Q: What does r2SCAN-D4/SMD//B3LYP-D4 give for the reaction of Si(CH3)2(OSiH3)(CH2CH3) with H2O in water to give Si(OH)(CH3)2(CH2CH3) and SiH3(OH) (undissociated molecules at 1 mol/L in pure water, no explicit solvent) (remark: checked against only a few measurements)?
A: The Gibbs energy of reaction at 25 °C is 7.6 kJ/mol.

Q: What does DLPNO-CCSD(T)/CBS//B3LYP-D4 plus ωB97M-V/SMD solvation give for the reaction of HBr with Cd(OH)(SeH)(H2O)2 in water to give CdBr(OH)(H2O)2 and SeH2 (undissociated molecules at 1 mol/L in pure water, no explicit solvent) (remark: checked against only a few measurements)?
A: The Gibbs energy of reaction at 25 °C is -46.8 kJ/mol.

Task: estimate the ωB97M-V/SMD//B3LYP-D4 result for the aqueous reaction H2O + H12OSi6 (SMILES O[SiH]1[SiH2][SiH2][SiH2][SiH2][SiH2]1) → SiH(OH)2(SiH2SiH2SiH2SiH2SiH3) (undissociated molecules at 1 mol/L in pure water, no explicit solvent) (remark: checked against only a few measurements).
Answer: Gibbs energy of reaction at 25 °C -79.5 kJ/mol and electronic energy of reaction -101.0 kJ/mol

Q: What does ωB97M-V/C-PCM//B3LYP-D4 give for the reaction of HF with Ge(OH)(OGeH3)3 in water to give GeH3(OH) and GeF(OH)(OGeH3)2 (undissociated molecules at 1 mol/L in pure water, no explicit solvent) (remark: checked against only a few measurements)?
A: The Gibbs energy of reaction at 25 °C is -22.5 kJ/mol.